GePZr4 (P4/mcc) by r²SCAN -> density of electronic states at εF 0.34 per eV per atom
AlC2Hf4O (P-6m2) by r²SCAN -> partial DOS of Hf 5d states at EF per eV and Hf atom 0.46, partial DOS of Al 3p states at EF per eV and Al atom 0.14, partial DOS of C 2p states at EF per eV and C atom 0.032, partial DOS of O 2p states at EF per eV and O atom 0.028
B4La3 (Immm) by r²SCAN -> imaginary dielectric function ε2 (interband only) at 3 eV 9.6, imaginary dielectric function ε2 (interband only) at 5 eV 5.7
Ga3Ir4Y2Zn (P-4m2) by r²SCAN -> imaginary dielectric function ε2 (interband only) at 3 eV 15, imaginary dielectric function ε2 (interband only) at 5 eV 6.4
Al2Sr3Zn4 (C2/m) by r²SCAN -> imaginary dielectric function ε2 (interband only) at 0.5 eV 64, imaginary dielectric function ε2 (interband only) at 0.75 eV 38, imaginary dielectric function ε2 (interband only) at 1 eV 31, imaginary dielectric function ε2 (interband only) at 1.25 eV 30, imaginary dielectric function ε2 (interband only) at 1.5 eV 26, imaginary dielectric function ε2 (interband only) at 2 eV 17
Cl6Hg3PaTe2 (P21/c) by r²SCAN+rVV10 -> magnitude of ms(Pa) with SOC 0.85 μ_B, net spin magnetisation including spin-orbit coupling 0.93 μB per formula unit
silver sesquioxide (Ag2O3) (Fdd2) by r²SCAN -> hole mass along the a-axis 3.4 m0, m*h,∥c 4.7 m0, b-axis hole effective mass 4.7 m0
Ba2BiCl (R-3m) by r²SCAN+rVV10 -> theoretical SOC-corrected minimum direct gap 0.80 eV